First-principles data

r2SCAN+rVV10 on r2SCAN geometries run on TaN (space group P-6m2), cleavage through a sheet of Si on N sites in the (10-10) plane, WC-type structure, 2.95 Si per nm² or 1 per 4 primitive cells of the plane, neutral cell, cut between atomic planes 1.70 Å apart, with N outermost on one side and Ta on the other (remark: not checked against measurements; r2SCAN probably overstates the clean faces' magnetism; the clean faces are a reconstruction, which may need heat to form) finished: change in relaxed ideal work of fracture per Si atom (energy at the new surface minus that in the bulk, negative if embrittling) = -3.31 eV, relative change in relaxed work of separation with respect to the pure crystal = -31.7 %, relaxed work of separation W_sep (both surfaces combined) = 3.37 J/m^2